wurtzite CdSe in P63mc, Cr on Cd's site by HSE06 (remark: this method missed its lab check on levels) → emission width at 300 K (electron capture at charge +1) 0.33 eV
corundum (Al$_{2}$O$_{3}$), iron substituting for aluminum ($\mathrm{Fe_{Al}}$), charge +2, spin 3/2, about C3 symmetry, nucleus: Al with 6 O at 1.82 to 2.03 Å, 2.68 Å from the atom with the most spin by PBEsol on HSE06 geometries → quadrupole coupling eQVzz/h of ²⁷Al 5.91 MHz, net spin on the atom (in its Voronoi cell) 0.004 electrons
a-InGaZnO (In:Ga:Zn = 3:2:1), O vacancy holding one H (charge -1; with two electrons trapped on metals) by r²SCAN (remark: not checked against measurements; a learned potential made the glass; without the cell's charged background, about 0.2 eV higher per unit of positive charge; with the core hole its sign may differ; most sites may ionize in a larger cell; some sites include a lasting rearrangement of the glass; most sites are probably less stable than at charge +1) → initial-state O 1s binding-energy shift (averaged over the O within 4 Å of the defect, relative to the same atoms without it, mean over 6 sites) -0.08 eV, initial-state O 1s binding-energy shift (averaged over the O within 4 Å of the defect, relative to the same atoms without it, lowest of 6 sites) -0.18 eV, initial-state O 1s binding-energy shift (averaged over the O within 4 Å of the defect, relative to the same atoms without it, highest of 6 sites) 0.09 eV
Zr-substituted HfO$_{2}$ (monoclinic, P21/c) with a Zr cation fraction of 25%, no applied stress, one SQS realization with cell contents Hf$_{24}$Zr$_{8}$O$_{64}$ by r²SCAN → shortest edge of the pseudocubic cell 5.123 Å, middle edge of the pseudocubic cell 5.192 Å, longest edge of the pseudocubic cell 5.303 Å
intermediate in the aqueous cleavage of the Si-O bond of Si(OH)3-OH by H2PO4⁻, 3 further explicit waters, etchant at 1 mol/L, associative path; at this point: adduct by ωB97M-V/SMD//B3LYP-D4 → Si-O Wiberg bond order (bond to the leaving group) 0.34, intrinsic atomic orbital charge on the central Si 1.88 e, intrinsic atomic orbital charge on the leaving O -0.70 e
*CoCl$_{2}$ → *CoCl + *Cl on the Co/Si-terminated CoSi$_{2}$(110) facet by harmonic transition-state theory on r2SCAN+rVV10//rev-vdW-DF2 (remark: the same calculation in rev-vdW-DF2 missed its lab check on barriers; it probably has a faster way to split) → log10 of the forward rate constant in s⁻¹ (200 °C) 12.6, log10 of the forward rate constant in s⁻¹ (300 °C) 12.8, log10 of the forward rate constant in s⁻¹ (400 °C) 12.9, log10 of the backward rate constant in s⁻¹ (300 °C, per site at unit coverages) 3.4, log10 of the reaction probability per collision from the gas (300 °C) 0.0
formation of MoNF$_{3}$* and H* from Mo(NH)F$_{3}$* on the Mo/N-terminated β-Mo$_{2}$N(001) slab by RPBE//rev-vdW-DF2 → activation barrier from the adsorbed reactant 1.08 eV
zinc blende ZnO with Li on 8.33% of the cation sites and Ga on 8.33% of the cation sites, stress-free, one quasi-random Zn40Li4Ga4O48 cell by HSE06 on r2SCAN+rVV10 geometries (remark: not checked against measurements) → highest filled level relative to the wurtzite phase's (aligned at the anions) -0.13 eV, lowest empty level relative to the wurtzite phase's (aligned at the anions) -0.07 eV
amorphous In-Ga-Zn oxide (In:Ga:Zn = 4:1:1), In atom (neighbours O at 2.03, 2.07, 2.11 and 2.13 Å; nearest metal Ga at 3.25 Å; 2.49 Å from the defect) at an O vacancy (charge +1; the missing O was bonded to 4 In; nearest metals In at 2.2 Å, In at 2.3 Å, In at 2.5 Å, In at 2.7 Å and Ga at 3.3 Å) by HSE06 on r2SCAN geometries (remark: not checked against measurements; a learned potential made the glass; it may ionize in a larger cell; this method's Ga and In couplings were 30 to 70% too small in two measured radicals; the isotropic part lacks core polarization; this form is never the stable one in HSE06) → isotropic ¹¹⁵In hyperfine coupling 175 MHz, principal ¹¹⁵In hyperfine value (smallest in size) 172 MHz, principal ¹¹⁵In hyperfine value (middle in size) 173 MHz, principal ¹¹⁵In hyperfine value (largest in size) 180 MHz
Sn_In-H complex near the amorphous Al$_{2}$O$_{3}$/bixbyite In$_{2}$O$_{3}$(001) interface, in bixbyite In$_{2}$O$_{3}$, 3.7 Å from interface 1 by HSE06 (remark: one site in one model; not checked against measurements) → binding energy (positive if bound) relative to a free H atom (Fermi level at the VBM of bixbyite In2O3) 4.56 eV, binding energy (positive if bound) relative to a free H atom (Fermi level at mid-gap of bixbyite In2O3) 3.26 eV, binding energy (positive if bound) relative to a free H atom (Fermi level at the CBM of bixbyite In2O3) 1.96 eV
pristine am-InGaZnO$_{4}$ surface, C atom (in C6H18N3Si; bonded to 3 H and N; C-N 1.45 Å; one of 5 alike) of reacted SiH(NMe2)3 (split into C6H18N3Si (on O and Zn) and H (on Ga)), adsorption density 0.86 nm⁻² by HSE06 ΔSCF on r2SCAN+rVV10 geometries (remark: its lab check passed, but had no case like this; one small patch, and a learned potential made the glass; other products may be lower) → core-level C 1s binding energy (from the vacuum level of the adsorbate-free surface, calibrated to one measured line) 291.86 eV
reaction Rh(acac)3* + H* → Rh(acac)2* + Hacac* on Rh(111) precovered with 7.6 H per nm², 1.57 nm² cell, Hacac: acetylacetone (enol), acac: acetylacetonate by r2SCAN+rVV10//rev-vdW-DF2 (remark: the same calculation in rev-vdW-DF2 missed its lab check on clean surfaces' barriers; the barrier may be too high, as the path starts above the reactants' lowest state; the energy of spin polarization is rev-vdW-DF2's; DFT didn't follow the whole path; the slab's lower magnetic state isn't used; the clean surface's cell may differ in width; the clean surface's value is doubtful) → energy of the transition state less that on the clean surface, both relative to the gas 0.98 eV